Calculated properties

a-SiO$_{2}$ (4.1 OH/nm²), reaction O-H* + MoO2Cl2 → O-MoO2Cl* + HCl at a full inhibitor layer of methanesulfonic acid (bound by MeSO3H + OH* → CH3SO3* + H2O; 3.4 per nm²), 1.45 nm² of surface per supercell
functional: optB88-vdW//r²SCAN+rVV10
remark: not checked against measurements; one patch of a glass that a learned potential made; the slab has a lower form
ΔE‡ relative to the separated reactants: 1.32 eV
activation energy from the adsorbed state: 2.03 eV
reaction energy with the products still adsorbed, referenced to the separated reactants: 0.15 eV
energy of the separated products relative to the separated reactants: 0.54 eV